crystal, case, functional, breaking rhenium–chlorine bond distance [Å], Mayer bond order of the breaking Re–Cl bond, breaking silicon–nitrogen bond distance [Å], Mayer bond order of the breaking Si–N bond, length of the developing rhenium–nitrogen bond [Å], MBO of the forming Re–N bond
TS for ligand exchange between ReCl₅ and SiH₃N(CH₃)₂ in the gas phase giving Re(N(CH₃)₂)Cl₄ + SiH₃Cl, reaction path with spin multiplicity 3, ωB97X-D3(BJ), 2.47, 0.55, 2.11, 0.51, 2.08, 0.72